Simulation summary

wurtzite CoO(0001) with 5.7 bridging OH per nm² (a model of cobalt's native oxide), carrying the product of RuCp2 → C10H9Ru* + H* (by C-H scission, and then H2O leaves to the gas, taking the surface's OH with it), reaction Ru(C5H5)(C5H4)* + H2 → RuH(C5H4)* + CpH, slab cell with a surface area of 1.40 nm² by optB88-vdW//r²SCAN+rVV10 (remark: not checked against measurements; the precursor's own reaction is doubtful; this method nearly closes the oxide's gap) => ΔE‡ (from the adsorbed state) 1.93 eV, saddle-point energy relative to the isolated reactants 1.83 eV, ΔEr for forming the adsorbed products from the non-interacting reactants 1.74 eV, net reaction energy with reactants and products at infinite separation 2.49 eV, product desorption energy 0.75 eV
bare Cu(100) surface, reaction HfCp(NMe2)3 → Hf(NMe2)3* + C5H5* (HfCp(NMe2)3 = (cyclopentadienyl)tris(dimethylamido)hafnium), A = 1.01 nm², P = 10 Pa by transition-state theory on optB88-vdW//r²SCAN+rVV10 (remark: r2SCAN+rVV10 missed its lab check on sticking probabilities; a higher saddle may lie on the way; crowded by its periodic images; the adsorbed molecule has a nearly broken bond; with estimated vibrations) => Arrhenius activation energy at 250 °C, relative to the adsorbed state 0.79 eV, log10 of the forward rate constant from the adsorbed state (s⁻¹) at 250 °C 3.2, lg(rf / s⁻¹) per site, reverse reaction excluded, T = 250 °C 0.7
Al2O3 (amorphous, bare surface), reaction Ru(tmm)(CO)3 → Ru(tmm)(CO)2* + CO (Ru(tmm)(CO)3 = tricarbonyl(trimethylenemethane)ruthenium) at a full inhibitor layer of aniline (bound by aniline → C6H6N* + H*; 2.7 per nm²), less one molecule per cell,, slab cell with a surface area of 1.11 nm² by ωB97M-V//r²SCAN+rVV10 (remark: not checked against measurements; one patch of a glass that a learned potential made) => ΔEr for forming the adsorbed products from the non-interacting reactants 0.57 eV, net reaction energy with reactants and products at infinite separation 0.34 eV
bare Ru(0001) surface, reaction HfCp(NMe2)3 → Hf(C5H5)(NMe2)2* + NMe2* (HfCp(NMe2)3 = (cyclopentadienyl)tris(dimethylamido)hafnium) at a full inhibitor layer of butyltrihydroxysilane (bound by Si(nBu)(OH)3 → SiC4H11O3* + ½ H2; 5.1 per nm²), less one molecule per cell,, A = 1.57 nm², P = 10 Pa by transition-state theory on rev-vdW-DF2//r²SCAN+rVV10 (remark: not checked against measurements; from a constrained structure, not a true saddle; the final products' energy is unknown; the reference layer relaxed to a lower form; with estimated vibrations) => log10(net TOF / s⁻¹) at 150 °C, without competing reactions -63.4, log10(net TOF / s⁻¹) at 250 °C, without competing reactions -52.6, log10(net TOF / s⁻¹) at 350 °C, without competing reactions -45.3
amorphous HfO2 with 6.7×10¹⁴ OH/cm², tetrakis(dimethylamido)molybdenum adsorbed, slab cell with a surface area of 1.19 nm² by transition-state theory on ωB97M-V//r²SCAN+rVV10 (remark: not checked against measurements; a structure isn't fully relaxed; one patch of a glass that a learned potential made) => activation energy of non-dissociative desorption at 250 °C (Arrhenius) 1.54 eV, log10 of the molecular desorption rate constant in s⁻¹ at 150 °C 5.0, log10 of the molecular desorption rate constant in s⁻¹ at 250 °C 8.5, log10 of the molecular desorption rate constant in s⁻¹ at 350 °C 10.9, log10 of the molecular desorption rate constant in s⁻¹ at 450 °C 12.6
clean TiN(100) surface, Mo(CO)6 adsorbed on a full inhibitor layer of butanethiol (bound by BuSH → C4H9S* + ½ H2; 5.6 per nm²), slab cell with a surface area of 1.78 nm² by r²SCAN+rVV10 (remark: not checked against measurements; its electronic state is in doubt; the reference layer relaxed to a lower form) => molecular adsorption energy, E(surface + molecule) − E(surface) − E(molecule) -0.31 eV
bare W(110) surface, MoCl5 adsorbed on a full inhibitor layer of butylsilane (bound by SiH3(nBu) → SiC4H11* + ½ H2; 4.7 per nm²), slab cell with a surface area of 1.48 nm² by r²SCAN+rVV10 (remark: not checked against measurements; the adsorbed precursor is ionized, so this holds only at about one per cell) => molecular adsorption energy, E(surface + molecule) − E(surface) − E(molecule) -1.29 eV
bare cubic TaN(100), distorted, reaction Hf(NMe2)4 → C8H23HfN4* + H* (by C-H scission, on the surface's metal atoms; Hf(NMe2)4 = tetrakis(dimethylamido)hafnium) at a full inhibitor layer of (dimethylamino)trimethylsilane (bound by SiMe3(NMe2) → SiC5H14N* + ½ H2; 1.9 per nm²), 1.54 nm² cell, gas at 10 Pa by transition-state theory on r²SCAN+rVV10 (remark: not checked against measurements; its electronic state is in doubt; the ideal slab's distortion is peculiar to this cell; with estimated vibrations) => log10 of the pre-exponential factor for the reaction from the adsorbed state in s⁻¹ at 250 °C 6.6
native-oxide model for ruthenium consisting of a disordered RuO2 layer on Ru(0001) with 3.8 OH per square nanometre, reaction Mo(NtBu)2(NMe2)2 → Mo(NtBu)2(NMe2)* + NMe2* (Mo(NtBu)2(NMe2)2 = bis(tert-butylimido)bis(dimethylamido)molybdenum), slab cell with a surface area of 1.57 nm² by optB88-vdW//r²SCAN+rVV10 (remark: not checked against measurements; a structure isn't fully relaxed; its electronic state is in doubt; one patch of a glass that a learned potential made) => E(adsorbed products) − E(separated reactants), with the surface annealed -2.59 eV
amorphous Si3N4 surface with 4.3 NH2 nm⁻² and 4.3 NH nm⁻², reaction CCTBA → Co2(CO)5(C6H10)* + CO (CCTBA = dicobalt hexacarbonyl tert-butylacetylene), A = 1.16 nm², P = 10 Pa by transition-state theory on rev-vdW-DF2//r²SCAN+rVV10 (remark: this method missed its lab check on sticking probabilities; a lower, reacted state exists; its edge-sharing tetrahedra may be unusually reactive; one patch of a glass that a learned potential made; the reference surface relaxed to a lower form; the slab has a lower form) => log10(k_−1/s⁻¹) for the reverse step at 250 °C 7.8, log10 of the reactive uptake coefficient at 250 °C -10.3
bare W-terminated (0001) WC, reaction Ru(tmm)(CO)3 → Ru(tmm)(CO)2* + CO* (Ru(tmm)(CO)3 = tricarbonyl(trimethylenemethane)ruthenium), slab cell with a surface area of 0.88 nm² by RPBE//r²SCAN+rVV10 (remark: not checked against measurements) => ΔEr for forming the adsorbed products from the non-interacting reactants -2.88 eV
(110) face of molybdenum with a half monolayer of atomic oxygen adsorbed in threefold hollow positions (2×1 periodicity), reaction Hf(NMe2)4 → C8H23HfN4* + H* (by C-H scission, on the surface's metal atoms; Hf(NMe2)4 = tetrakis(dimethylamido)hafnium) at a full inhibitor layer of butanethiol (bound by BuSH → C4H9S* + ½ H2; 5.0 per nm²), less one molecule per cell,, slab cell with a surface area of 1.82 nm² by r²SCAN+rVV10 (remark: not checked against measurements; a product has no bond to the surface, and might desorb; the inhibitors move aside, over an unknown barrier; the reference layer relaxed to a lower form) => ΔEr for forming the adsorbed products from the non-interacting reactants 0.45 eV
MoO2Br2-reacted amorphous MoO3 (4.1 OH/nm², molybdenum native-oxide model), i.e. after O-H* + MoO2Br2 → O-MoO2Br* + HBr, H2 adsorbed, slab cell with a surface area of 1.46 nm² by HSE06-D3(BJ)//r²SCAN+rVV10 (remark: not checked against measurements; one patch of a glass that a learned potential made; the precursor's own reaction is doubtful) => molecular adsorption energy, E(surface + molecule) − E(surface) − E(molecule) -0.09 eV
amorphous SiO2 with 4.1×10¹⁴ OH/cm², reaction O-[C3H9Si]* + NiCp2 → O-Ni(C5H5)* + [C3H9Si]C5H5 (NiCp2 = bis(cyclopentadienyl)nickel) at a full inhibitor layer of (dimethylamino)trimethylsilane (bound by SiMe3(NMe2) + H* → SiC3H9* + C2H7N; 2.8 per nm²), less one molecule per cell,, slab cell with a surface area of 1.45 nm² by HSE06-D3(BJ)//r²SCAN+rVV10 (remark: not checked against measurements; a higher saddle may lie on the way; an unconfirmed saddle; one patch of a glass that a learned potential made; the slab has a lower form) => saddle-point energy relative to the isolated reactants 2.92 eV, ΔE‡ (from the adsorbed state) 3.68 eV
monoclinic ZrO2(-111), hydroxylated (4.5 bridging OH per nm²), reaction MoCl5 → MoCl4* + Cl* at a full inhibitor layer of butanal (bound by butanal + H* → C4H9O*; 3.0 per nm²), less one molecule per cell,, slab cell with a surface area of 1.33 nm² by r²SCAN+rVV10 (remark: not checked against measurements; an unconfirmed saddle; the true top may be higher) => saddle-point energy relative to the isolated reactants -2.64 eV, ETS(inhibited) − ETS(uninhibited), each at its best site 0.29 eV
clean C54-TiSi2(001), reaction [C2H5O]* + MoO2Cl2 → Cl* + [C2H5O]MoO2Cl at a full inhibitor layer of ethanol (bound by EtOH → C2H5O* + H*; 5.1 per nm²), A = 1.57 nm², P = 10 Pa by transition-state theory on rev-vdW-DF2//r²SCAN+rVV10 (remark: not checked against measurements; from a constrained structure, not a true saddle; the slab has a lower form; the top may be a constrained point on the way into the layer; with estimated vibrations) => Arrhenius activation energy at 400 °C, relative to the adsorbed state 0.57 eV, log10 of the forward rate constant from the adsorbed state (s⁻¹) at 400 °C 6.1, log10 of the reactive uptake coefficient at 400 °C -7.4